DFT results

According to HSE06, orthorhombic intermetallic Ba3Sr (space group #63) has a calculated band gap of 0.00 eV. At the PBEsol level, Sr2RuH6 (space group Fm-3m) shows a calculated band gap of 2.13 eV. According to HSE06, In3Al2PSb4 (space group Cm) has a calculated band gap of 0.82 eV. According to HSE06, rhombohedral intermetallic Co3Ni (space group #166) has a calculated band gap of 0.00 eV. At the HSE06 level, an orthorhombic Ba2CdAsBi(110) slab (space group #36) (slab thickness = 18.3 Å) shows a calculated band gap of 0.79 eV. According to HISS, tetragonal intermetallic Mo4Cr3 (space group #139) has a calculated band gap of 0.00 eV. At the HSE06 level, an orthorhombic intermetallic Ta3W2Mo3(010) slab (space group #71) (slab thickness = 11.2 Å) shows a calculated band gap of 0.00 eV. At the HSE06 level, a hexagonal tantalum tungsten germanide TaWGe(10-10) slab (space group #189) (slab thickness = 18.3 Å) shows a calculated band gap of 0.00 eV. According to r2SCAN, a monoclinic intermetallic Pd4AuSn(100) slab (space group #12) (slab thickness = 8.4 Å) has a calculated band gap of 0.00 eV. According to SOGGA, an orthorhombic intermetallic V11Ru(001) slab (space group #71) (slab thickness = 12.5 Å) has a calculated band gap of 0.00 eV. According to PBEsol, tetragonal intermetallic Mg5Sc4 (space group #139) has a calculated band gap of 0.00 eV. At the r2SCAN level, a hexagonal intermetallic CrIr5(10-10) slab (space group #189) (slab thickness = 8.1 Å) shows a calculated band gap of 0.00 eV. According to HSE06, a hexagonal cesium scandium sulfide CsScS2(11-20) slab (space group #194) (slab thickness = 3.8 Å) has a calculated band gap of 3.83 eV. At the HISS level, tetragonal intermetallic Y3Ru2Au (space group #123) shows a calculated band gap of 0.00 eV. At the HSE06 level, a rhombohedral intermetallic BaIrGa2(10-10) slab (space group #166) (slab thickness = 12.3 Å) shows a calculated band gap of 0.00 eV. At the HSEsol+SOC level, the (11-20) surface of Sc2PBi (space group P63/mmc) (9.4 Å film) shows a calculated band gap of 0.00 eV. At the HISS+SOC level, Ta2W5 (space group C2/m) shows a calculated band gap of 0.00 eV. At the PBEsol+DMFT level, rhombohedral intermetallic Co3Al4 (space group #166) shows a calculated band gap of 0.00 eV. At the HSE12s level, a (0001)-oriented slab of intermetallic Pt3Ag2 (approximately 12 Å thick) shows a calculated band gap of 0.00 eV. According to HSE06, the (100) surface of CsLi2Sb (space group Pmmn) (4.8 Å film) has a calculated band gap of 1.42 eV. At the LDA level, an orthorhombic scandium silver selenide ScAgSe2(001) slab (space group #19) (slab thickness = 19.6 Å) shows a calculated band gap of 0.84 eV. At the HSE06 level, triclinic CuAg3Ge2S6 (space group #1) shows a calculated band gap of 1.60 eV. At the r2SCAN level, a monoclinic Pt2GeSi2(010) slab (space group #11) (slab thickness = 3.6 Å) shows a calculated band gap of 0.00 eV. At the HSE06 level, SnGe2Si2 (space group P1) shows a calculated band gap of 0.82 eV. At the HSE06 level, triclinic lithium tin lead chloride LiSnPbCl5 (space group #1) shows a calculated band gap of 3.60 eV. At the HSE06 level, a tetragonal Cd5SSe4(100) slab (space group #119) (slab thickness = 4.3 Å) shows a calculated band gap of 2.76 eV. According to LDA, rhombohedral scandium vanadium oxide ScVO3 (space group #148) has a calculated band gap of 0.00 eV. According to HSEsol+SOC, a rhombohedral intermetallic Au2Sn3(10-11) slab (space group #167) (slab thickness = 5.9 Å) has a calculated band gap of 0.00 eV. At the r2SCAN level, a rhombohedral lutetium bismuth oxide LuBiO2(11-20) slab (space group #166) (slab thickness = 3.4 Å) (remark: doubtful: the gap is so narrow that the bands may be crossed or inverted) shows a calculated band gap of 0.13 eV. According to PBEsol, rhombohedral intermetallic Ta3Nb3PdPt (space group #146) has a calculated band gap of 0.00 eV. According to HISS, a monoclinic rubidium strontium tin selenide Rb2SrSn2Se4(010) slab (space group #12) (slab thickness = 8.4 Å) has a calculated band gap of 2.06 eV. According to HISS, the (110) surface of Ta3Mo2Fe (space group P4/mmm) (8.9 Å film) has a calculated band gap of 0.00 eV.